Computed values

PET-OMAD-S (machine-learned potential) predicts that Hf<sub>2</sub>PdPt<sub>3</sub>Au<sub>2</sub> [C222] has an E<sub>form</sub> of -0.9 eV atom⁻¹.
DFT (PBEsol) predicts that KBrCl<sub>2</sub> [R-3m] (under +3% shear between [1-100] and [0001]) has an elastic strain energy of 0.032 meV per atom and a shear stress σ<sub>s</sub> of 0.009 GPa.